DFT results

formula & system & functional & remark & reaction energy of the conversion [eV] \\
\hline
bare bixbyite Sc2O3(111) & reaction Sc* + BCl3(g) → [1 B in Sc's place]* + ScCl3(g) at a top Sc atom (originally bonded to 5 O), 1.67 nm² cell & ωB97M-V//r²SCAN+rVV10 & not checked against measurements & 1.39 \\
TiO$_2$ (rutile, P4₂/mnm, clean (110) surface) & reaction Ti* + GeCl4(g) → [1 Ge in Ti's place]* + TiCl4(g) at a top Ti atom (originally bonded to 5 O), surface area of 1.15 nm² per cell & r²SCAN+rVV10 & not checked against measurements; sensitive to the slab's thickness & 0.94 \\